ordered Mg$_{0.4}$Cd$_{0.4}$Hg$_{0.2}$Te [Cm, #8] (under biaxial strain of -1% in the (001) plane) was studied in LDA, where its electron effective mass m* equals 0.08 mₑ.

Within HISS, Cs$_2$MnBr$_4$ [I4/mmm, #139] (remark: not the ground state) is found to have a B$_0$ of 17 GPa.

Within MACE-MPA-0+D3(BJ) (machine-learned potential), CS$_2$ [P4$_2$/mnm, #136] (remark: doubtful: it relaxed to a cell whose proportions differ from the given one's by over 8%) is found to have a ΔH$_f$ of 0.22 eV per atom.

TaSi$_3$C$_4$ [Amm2, #38] was studied in LDA, where its mean density of states in a window of roughly ±0.2 eV centred on E$_F$ equals 0.257 states/eV per atom.

NbVRu4Zn2 [P4/mmm] (+0.5% uniaxial strain along [110]) was studied in PBEsol, where its volume equals 13.8 Å³/atom.

MgCdZnSe$_3$ [P6$_3$mc, #186] (P = 1.5 GPa) was studied in r2SCAN, where its photon energy at which the absorption coefficient reaches 10 μm⁻¹ equals 3.257 eV, its optical reflectance for 589 nm light equals 19.75 %, its RI at 589 nm equals 2.588, its imaginary part of the refractive index at 589 nm equals 0.162, its RI at 193 nm equals 2.413 and its imaginary part of the refractive index at 193 nm equals 1.626.

Within PET-OMat-S (machine-learned potential), MnAu9Co2 [P4/mmm] is found to have a ΔH$_f$ of 0.12 eV per atom.

Fe$_7$Pd$_9$ [I4/mmm, #139] (+1% biaxial strain in (110), no Poisson relaxation) was studied in HSE06 (remark: not the ground state), where its mean density of states in a window of roughly ±0.4 eV centred on E$_F$ equals 0.198 states/eV per atom, its DOS spin polarization near E$_F$ equals 8.87 % and its largest local spin magnetic moment μ$_{spin}$ equals 3.567 Bohr magnetons.

InSbSSe$_2$ [P3m1, #156] was studied in rev-vdW-DF2, where its electron effective mass m* equals 0.15 mₑ.

Within r²SCANh, InSb [P42/mnm] is found to have a theoretical VBM–CBM gap of 0.48 eV. Measurements on InSb (sphalerite, F-43m) find a band gap of 0.17 eV (300 K, direct).

V$_4$MoSi$_3$C$_8$ [P3m1, #156] (in the Ta$_4$MoSi$_3$C$_8$ lattice) was studied in PBEsol, where its average nearest-neighbor distance equals 1.982 Å and its mean V-site bond distance (CN = 4) equals 2.013 Å.

Al$_5$Te$_6$ [C2/m, #12] was studied in optB88-vdW (remark: doubtful: it includes the strain energy of another functional's geometry), where its ΔH$_f$ equals -0.34 eV per atom.

Within MS-PBEl, LuCo [Cmcm, #63] is found to have an average Fermi velocity of 1.899 10⁵ m/s.

Within HSE06, SrMg$_2$V$_2$O$_8$ [R3m, #160] is found to have a theoretical direct band gap of 4.717 eV.

Within HSE06, Ir$_2$Pb$_5$ [C2/c, #15] is found to have a volume of 24.3 Å³/atom.

Within PBEsol+SOC, PdCd [Pm-3m, #221] (in the PdIn lattice) is found to have a mean density of states in a window of roughly ±0.2 eV centred on E$_F$ of 0.417 states/eV per atom.